{"compound": "PdAgZn2", "space_group": "Fm-3m", "method": "LDA", "remark": "doubtful: it includes the strain energy of another functional's geometry", "ΔE_f [eV per atom]": -0.29}
{"compound": "MgHg2Zn2Se5", "space_group": "No. 119", "method": "PBEsol", "ΔE_f [eV per atom]": -0.57}
{"compound": "LaYAl2", "space_group": "No. 123", "method": "LDA", "remark": "doubtful: it includes the strain energy of another functional's geometry", "ΔE_f [eV per atom]": -0.39}
{"compound": "V6Ga2C", "space_group": "No. 139", "method": "r2SCAN", "ΔE_f [eV per atom]": -0.35}
{"compound": "ZrPdSn", "space_group": "Pnma", "method": "vdW-DF3-opt2", "remark": "doubtful: it includes the strain energy of another functional's geometry", "ΔE_f [eV per atom]": -0.70}
{"compound": "Rb2LiRhH6", "space_group": "No. 164", "method": "PBEsol", "ΔE_f [eV per atom]": -0.43}
{"compound": "Sn2S3", "space_group": "No. 11", "method": "PET-OMat-S (machine-learned potential)", "remark": "doubtful: it includes the strain energy of another functional's geometry", "ΔE_f [eV per atom]": -0.35, "measured": "Sn2S3 (Pnma): formation enthalpy -263.59 kJ/mol (298 K)"}
{"compound": "Hf2PtS3Se3", "space_group": "Cm", "method": "r²SCAN+rVV10", "ΔE_f [eV per atom]": -1.24}
{"compound": "BaAlAsPO8", "space_group": "No. 156", "method": "PBEsol", "ΔE_f [eV per atom]": -2.23}
{"compound": "CaRuCoSi2", "space_group": "No. 119", "method": "r2SCAN", "ΔE_f [eV per atom]": -0.66}
{"compound": "Au2AlGaS4", "space_group": "No. 23", "method": "revTPSS", "remark": "doubtful: it includes the strain energy of another functional's geometry", "ΔE_f [eV per atom]": -0.51}
{"compound": "MnCoPt6Pd2Ni2", "space_group": "No. 6", "method": "r2SCAN", "ΔE_f [eV per atom]": -0.21}
{"compound": "ZrTi6Si4", "space_group": "No. 166", "method": "PET-OMAD-S (machine-learned potential)", "ΔE_f [eV per atom]": -0.74}
{"compound": "WPd2Ag", "space_group": "No. 123", "method": "SevenNet-l3i5 (machine-learned potential)", "ΔE_f [eV per atom]": -0.05}
{"compound": "Y4CoIrPd", "space_group": "No. 10", "method": "LDA", "remark": "doubtful: it includes the strain energy of another functional's geometry", "ΔE_f [eV per atom]": -0.56}
{"compound": "In2Te5", "space_group": "No. 12", "method": "PET-OMAD-S+D3(BJ) (machine-learned potential)", "ΔE_f [eV per atom]": -0.16, "measured": "In2Te5 (phase not stated): formation enthalpy -45.8 kcal/mol (298 K)"}
{"compound": "SrPtAl2", "space_group": "R-3m", "method": "PBEsol", "ΔE_f [eV per atom]": -0.71}
{"compound": "HfZr2Ti4N7", "space_group": "No. 160", "method": "PET-MAD-S 1.6 (machine-learned potential)", "ΔE_f [eV per atom]": -1.94}
{"compound": "Ru4Pd2Ni2Si5Ge3", "space_group": "No. 8", "method": "HSE06", "ΔE_f [eV per atom]": -0.58}
{"compound": "Cs2AlF5", "space_group": "P4/mmm", "method": "RPA@r²SCAN", "ΔE_f [eV per atom]": -3.49}
{"compound": "AgCu2Sn4", "space_group": "No. 166", "method": "PET-MAD-S 1.6 (machine-learned potential)", "ΔE_f [eV per atom]": 0.06}
{"compound": "NbMn4P2", "space_group": "No. 136", "method": "PET-OMat-S (machine-learned potential)", "ΔE_f [eV per atom]": -0.61}
{"compound": "Pd3Se", "space_group": "No. 82", "method": "HSE06", "remark": "doubtful: it includes the strain energy of another functional's geometry", "ΔE_f [eV per atom]": -0.32}
{"compound": "HfRhNiSn", "space_group": "No. 216", "method": "SevenNet-0 (machine-learned potential)", "ΔE_f [eV per atom]": -0.63}
{"compound": "Na7Ag5Sb4O16", "space_group": "No. 3", "method": "PBEsol", "ΔE_f [eV per atom]": -1.27}
{"compound": "LiTbSe2", "space_group": "R-3m", "method": "r2SCAN", "remark": "doubtful: it includes the strain energy of another functional's geometry", "ΔE_f [eV per atom]": -1.99}
{"compound": "CrRh3", "space_group": "No. 187", "method": "MACE-MPA-0 (machine-learned potential)", "ΔE_f [eV per atom]": -0.04}
{"compound": "Ta6Al7", "space_group": "No. 166", "method": "PBEsol", "ΔE_f [eV per atom]": -0.24}
{"compound": "CaAu2SiSe4", "space_group": "No. 23", "method": "SOGGA", "ΔE_f [eV per atom]": -0.58}
{"compound": "Zr6MnSn2", "space_group": "No. 189", "method": "LDA", "ΔE_f [eV per atom]": -0.42}
{"compound": "Ca2Mg3Pd", "space_group": "No. 166", "method": "HSE06", "remark": "doubtful: it includes the strain energy of another functional's geometry", "ΔE_f [eV per atom]": -0.32}
{"compound": "W2Co3Cu2Ni", "space_group": "No. 5", "method": "r2SCAN", "ΔE_f [eV per atom]": 0.22}